Computed values

Compound & Space group & Theory & Result \\
\hline
CaCdZn$_{2}$Se$_{4}$ & I$\bar{4}$ & Boltzmann equation in r²SCAN+rVV10 & share of the lattice thermal conductivity that is tunnelling between modes at 300 K by the Boltzmann equation in r2SCAN 7.14 %; ratio of the lattice thermal conductivity in r2SCAN with dispersion forces at 300 K in the best direction to that in the worst 1.26; lattice thermal conductivity in r2SCAN with dispersion forces at 300 K in the worst direction 1.64 W/(m K); mean width of the phonons, as a share of their frequency, in r2SCAN with dispersion forces at 300 K 2.4 %; mean lattice thermal conductivity at 300 K by the Boltzmann equation in r2SCAN 1.92 W/(m K) \\
BiInO4 & P21/c & Boltzmann equation in r²SCAN & share of the lattice thermal conductivity that is tunnelling between modes at 300 K by the Boltzmann equation in r2SCAN 1.87 %; ratio of the best direction's lattice thermal conductivity to the worst's at 300 K by the Boltzmann equation in r2SCAN 1.32; lattice thermal conductivity in r2SCAN at 300 K in the worst direction 12.8 W/(m K); mean width of the phonons, as a share of their frequency, at 300 K by the Boltzmann equation in r2SCAN 1.23 %; mean lattice thermal conductivity at 300 K by the Boltzmann equation in r2SCAN 14.20 W/(m K) \\
Mg4Te3Se & P-4m2 & Boltzmann equation in r²SCAN+rVV10 & share of the lattice thermal conductivity that is tunnelling between modes at 300 K by the Boltzmann equation in r2SCAN 1.00 %; ratio of the best direction's lattice thermal conductivity to the worst's at 300 K by the Boltzmann equation in r2SCAN 1.23; lattice thermal conductivity in its worst direction at 300 K by the Boltzmann equation in r2SCAN 8.67 W/(m K); mean width of the phonons, as a share of their frequency, at 300 K by the Boltzmann equation in r2SCAN 0.80 %; mean lattice thermal conductivity in r2SCAN with dispersion forces at 300 K 10.02 W/(m K) \\
M-yttrium tantalate & - & Boltzmann equation in r²SCAN & share of the lattice thermal conductivity that is tunnelling between modes at 300 K by the Boltzmann equation in r2SCAN 7.09 %; ratio of the best direction's lattice thermal conductivity to the worst's at 300 K by the Boltzmann equation in r2SCAN 1.48; lattice thermal conductivity in its worst direction at 300 K by the Boltzmann equation in r2SCAN 4.37 W/(m K); mean width of the phonons, as a share of their frequency, at 300 K by the Boltzmann equation in r2SCAN 2.17 %; mean lattice thermal conductivity in r2SCAN at 300 K 5.64 W/(m K) \\